Q: What does DFT (r2SCAN) give for BAs (space group F-43m) doped with Cd to 2.3×10²¹ cm⁻³ (6.25% substitution of B) (periodically repeated neutral dopants, lattice constants fixed at the undoped r2SCAN values, no SOC) (remark: the same calculation in HSE06 missed its lab check)?
A: The calculated carrier-induced bandgap shift at matched hole density (undoped host, uniform neutralising background) is 0.038 eV, the optical mass of the pristine host at the same hole density with compensating jellium is 0.381 mₑ and the unscreened intraband plasma energy ħω_p of the undoped host cell charged with an equal number of holes in jellium is 2.87 eV.

Q: What does TASK on r2SCAN geometries give for In2O3:Si (Ia-3, [Si] = 4.8×10²⁰ cm⁻³, 1.56% of In sites) (periodic neutral impurity centers of point group -3, first coordination shell of 6 O, pristine r2SCAN lattice vectors, non-SOC calculation) (remark: the same calculation in HSE06 missed its lab check; another form is close in energy, and other methods may prefer it)?
A: The calculated band gap change of the undoped host at the same electron concentration in a jellium background is -0.025 eV, the increase in the optical gap ΔE_g,opt (undoped host, equal electron density in jellium) is 0.746 eV, the electron optical mass in the jellium-doped pure host at equal carrier density is 0.344 mₑ and the unscreened ω_p of the jellium-compensated pristine host at equal electron concentration is 1.38 eV.

Task: estimate the HSE06 on r2SCAN geometries result for α-Ga2O3 (R-3c) with H on 2.08% of the O sites (1.3×10²¹ cm⁻³) (periodic array of neutral dopants, at the undoped r2SCAN lattice, no spin-orbit coupling) (remark: this method missed its lab check).
Answer: calculated band gap change of the undoped host at the same electron concentration in a jellium background -0.138 eV, electron optical mass in the jellium-doped pure host at equal carrier density 0.411 mₑ and unscreened ω_p of the jellium-compensated pristine host at equal electron concentration 2.08 eV

Task: estimate the DFT (r2SCAN) result for crystalline InGaZnO4 (R3m) containing 4.9×10²⁰ cm⁻³ of substitutional W on 4% of the Ga positions (Ga and Zn separated into different layers, periodic neutral dopants, undoped r2SCAN lattice parameters, site sym. 3m, w/o SOC) (remark: the same calculation in HSE06 missed its lab check; another form is close in energy, and other methods may prefer it).
Answer: calculated band gap change of the undoped host at the same electron concentration in a jellium background -0.001 eV, increase in the optical gap ΔE_g,opt (undoped host, equal electron density in jellium) 0.795 eV, electron optical mass in the jellium-doped pure host at equal carrier density 0.354 mₑ and unscreened ω_p of the jellium-compensated pristine host at equal electron concentration 1.38 eV

Q: What does LAK on r2SCAN geometries give for 3C-SiC (F-43m) with B on 1.56% of the Si sites (7.6×10²⁰ cm⁻³) (periodic array of neutral dopants, at the undoped r2SCAN lattice, no spin-orbit coupling) (remark: the same calculation in HSE06 missed its lab check)?
A: The calculated carrier-induced bandgap shift at matched hole density (undoped host, uniform neutralising background) is 0.021 eV, the optical mass of the pristine host at the same hole density with compensating jellium is 0.693 mₑ and the unscreened intraband plasma energy ħω_p of the undoped host cell charged with an equal number of holes in jellium is 1.23 eV.

Task: estimate the TASK on r2SCAN geometries result for Sn-substituted α-Ga2O3 (R-3c) ([Sn] = 2.6×10²¹ cm⁻³, 6.25% of Ga sites) (periodically repeated neutral dopants, lattice constants fixed at the undoped r2SCAN values, no SOC) (remark: the same calculation in HSE06 missed its lab check).
Answer: calculated band gap change of the undoped host at the same electron concentration in a jellium background -0.072 eV, electron optical mass in the jellium-doped pure host at equal carrier density 0.537 mₑ and unscreened ω_p of the jellium-compensated pristine host at equal electron concentration 2.58 eV

Task: estimate the TASK on r2SCAN geometries result for GaP (space group F-43m) doped with 3.9×10²⁰ cm⁻³ Mg occupying 1.56% of the Ga sublattice (periodically repeated neutral dopants, lattice constants fixed at the undoped r2SCAN values, no SOC) (remark: the same calculation in HSE06 missed its lab check).
Answer: calculated carrier-induced bandgap shift at matched hole density (undoped host, uniform neutralising background) 0.012 eV, optical mass of the pristine host at the same hole density with compensating jellium 0.424 mₑ and unscreened intraband plasma energy ħω_p of the undoped host cell charged with an equal number of holes in jellium 1.12 eV

Task: estimate the LAK on r2SCAN geometries result for GaAlAs2 (P-4m2) with Zn on 3.12% of the Al sites (3.4×10²⁰ cm⁻³) (ordered alloy, periodic array of neutral dopants, at the undoped r2SCAN lattice, no spin-orbit coupling) (remark: the same calculation in HSE06 missed its lab check).
Answer: calculated carrier-induced bandgap shift at matched hole density (undoped host, uniform neutralising background) 0.004 eV, increase in the optical gap ΔE_g,opt (undoped host, equal hole density in jellium) 0.156 eV, optical mass of the pristine host at the same hole density with compensating jellium 0.484 mₑ and unscreened intraband plasma energy ħω_p of the undoped host cell charged with an equal number of holes in jellium 0.988 eV

Task: estimate the LAK on r2SCAN geometries result for AlAs (space group F-43m) doped with 3.4×10²⁰ cm⁻³ Te occupying 1.56% of the As sublattice (periodically repeated neutral dopants, lattice constants fixed at the undoped r2SCAN values, no SOC) (remark: the same calculation in HSE06 missed its lab check).
Answer: calculated band gap change of the undoped host at the same electron concentration in a jellium background 0.000 eV, electron optical mass in the jellium-doped pure host at equal carrier density 0.404 mₑ and unscreened ω_p of the jellium-compensated pristine host at equal electron concentration 1.08 eV

Q: What does DFT (r2SCAN) give for AlP (space group F-43m) doped with 3.8×10²⁰ cm⁻³ S occupying 1.56% of the P sublattice (periodically repeated neutral dopants, lattice constants fixed at the undoped r2SCAN values, no SOC) (remark: the same calculation in HSE06 missed its lab check)?
A: The calculated band gap change of the undoped host at the same electron concentration in a jellium background is -0.005 eV, the electron optical mass in the jellium-doped pure host at equal carrier density is 0.386 mₑ and the unscreened ω_p of the jellium-compensated pristine host at equal electron concentration is 1.16 eV.

Task: estimate the HSE06 on r2SCAN geometries result for InSb (space group F-43m) doped with 9.0×10²⁰ cm⁻³ Ge occupying 6.25% of the Sb sublattice (neutral dopant repeated periodically, cell clamped at the dopant-free r2SCAN+rVV10 lattice, SO coupling ignored) (remark: this method missed its lab check).
Answer: calculated carrier-induced bandgap shift at matched hole density (undoped host, uniform neutralising background) -0.018 eV, increase in the optical gap ΔE_g,opt (undoped host, equal hole density in jellium) 0.593 eV, optical mass of the pristine host at the same hole density with compensating jellium 0.394 mₑ and unscreened intraband plasma energy ħω_p of the undoped host cell charged with an equal number of holes in jellium 1.78 eV

Task: estimate the TASK on r2SCAN+rVV10 geometries result for MoTe2 (2H polytype, P63/mmc) containing 5.4×10²⁰ Nb atoms per cm³ on 4.17% of its Mo lattice sites (layered bulk, neutral dopants in a periodic supercell, undoped r2SCAN+rVV10 lattice parameters, without SOC) (remark: the same calculation in HSE06 missed its lab check).
Answer: calculated carrier-induced bandgap shift at matched hole density (undoped host, uniform neutralising background) 0.003 eV